{"compound": "Nd₂Rh₂CuGe₃", "space_group": "Amm2", "method": "DFT-r2SCAN", "density ρ [g/cm³]": 8.47, "energy relative to the most stable decomposition products [meV/atom]": -3, "density of states at the Fermi level [per eV per atom]": 0.44}
{"compound": "Ru2GaGe", "space_group": "Fm-3m", "system": "(110) surface", "method": "learned potential, on a structure that it relaxed and DFT didn't", "E_ads(H) (MLIP relaxation and energy) [eV]": -0.30, "energy of adsorption of CH₃ from a machine-learning force field (MLFF) at the MLFF-relaxed geometry [eV]": 0.76, "MLP-predicted Ead of H minus that of CH₃ on the MLP-relaxed structure [eV]": -1.06}
{"compound": "PbTaSe₂ (0001) surface", "space_group": "P6̄m2", "method": "DFT-PBE", "surface energy [J/m^2]": 0.26}
{"compound": "Eu₂PaO₄Cl", "space_group": "P4/mmm", "method": "DFT-r2SCAN", "remark": "the magnetic order is undecided", "maximum atomic magnetic moment μ_max [μB]": 6.56, "magnetisation μ0M [T]": 1.20, "unsigned degree of spin polarisation at EF [%]": 100, "energy advantage of parallel spin alignment over the best alternative arrangement [meV per magnetic atom]": 4}
{"compound": "Ti₂Mo₅S₁₃", "space_group": "P6₃/m", "method": "DFT-r2SCAN", "calculated Eg [eV]": 0.00}
{"compound": "antimony in copper at −0.5 GPa and 250 °C", "method": "PBEsol energies in the five-frequency model", "remark": "positive pressure is hydrostatic tension", "activation energy for solute diffusion [eV]": 1.75}
{"compound": "B20 PtGa", "method": "DFT-r2SCAN", "average volume per atom [Å^3/atom]": 14.9}
{"compound": "PaRu₃C", "space_group": "Pm3̄m", "method": "DFT-r2SCAN", "net spin moment [μB/atom]": 0.00}